First-principles data

We ran r2SCAN+rVV10 on C₁₇H₁₂N₂O (P1̄, No. 2) and found that its enthalpy of formation is 0.0 eV per atom.